[r2SCAN meta-GGA] Ba₃SrAsBiO (space group Imm2, No. 44): electron effective mass m* = 0.24 m0
[r2SCAN meta-GGA] B₇NAs₆ (space group I4̄m2, No. 119): enthalpy of formation = 0.01 eV atom⁻¹
[PET-MAD-S 1.6 (machine-learned potential)] Ca₂ZnO₂I₂ (space group C2/m, No. 12) (remark: without LO-TO splitting): highest optical phonon frequency at Γ = 651 cm^-1
[r2SCAN+SOC] LaAg₂Al₂ (space group I4/mmm, No. 139), keeping the LaAg₂Sn₂ lattice: mean density of states in a window of roughly ±0.2 eV centred on EF = 0.790 states/eV per atom
[r2SCAN meta-GGA] columbite TiO₂, -1.2% uniaxial strain parallel to [010]: softest optical mode frequency at q = 0 (negative if unstable) = 148.3 cm^-1, ε∞ (isotropic average) = 6.724, static refractive index n(0) averaged over directions = 2.593; vs observed: unstrained TiO2 (phase not stated): refractive index = 2.49 (at 760 nm); unstrained TiO2 (rutile, P42/mnm): electronic permittivity = 7 (single crystal, direction not clearly stated)
[DFT (PBEsol)] SrMg₂P₂O₈ (space group P3̄, No. 147): elastic tensor component C33 = 117.2 GPa, elastic tensor component C44 = 25.50 GPa, Poisson's ratio (Voigt–Reuss–Hill average) = 0.345, longitudinal sound velocity vl (polycrystalline) = 6.347 km s⁻¹, aggregate shear-wave velocity VS = 3.086 km s⁻¹, elastic Debye temperature θD = 425.2 K
[HISS] Li₃VTe₄ (space group P4̄3m, No. 215): calculated smallest direct gap = 2.418 eV, mh* (harmonic average over directions) = 1.046 m0, Hill-averaged shear modulus GH = 3.45 GPa, polycrystalline Young's modulus (Hill) = 9.07 GPa, elastic tensor component C11 = 19.46 GPa, elastic tensor component C12 = 2.47 GPa
[PET-OMAD-S (machine-learned potential)] KNaLi₂Be₄P₄ (space group C2/m, No. 12): mean atomic volume = 16.0 A^3/atom
[rVV10] Ga₂Te₄S (space group C2/m, No. 12): enthalpy of formation = -0.16 eV atom⁻¹
[HSE06 hybrid DFT] Ga2Sb (space group P63/mmc) (remark: doubtful): mean density of states in a window of roughly ±0.2 eV centred on EF = 0.301 states/eV per atom
[PBEsol on HSE06 bands with spin–orbit coupling] GeSe (space group P3m1, No. 156): orientation-averaged electron mobility at 300 K = 147.0 cm²/Vs, μn (⊥ c, T = 300 K) = 156.3 cm²/Vs, c-axis electron mobility μn (300 K) = 128.4 cm²/Vs, orientation-averaged mobility of holes at 300 K = 169.7 cm²/Vs, 300 K ab-plane hole mobility μh = 109.4 cm²/Vs, hole mobility parallel to c at T = 300 K = 290.3 cm²/Vs; vs observed: GeSe (orthorhombic, Pnma): hole mobility = 60 cm²/(V s), hole mobility = 128.6 cm²/(V s) (p-type), hole mobility = 100 cm²/(V s) (300 K)
[r2SCAN meta-GGA] BaCa₃Ge₈ (space group R32, No. 155), -4.5% strain along the [0001] axis, no transverse cell relaxation (remark: without LO-TO splitting): highest optical phonon frequency at Γ = 263 cm^-1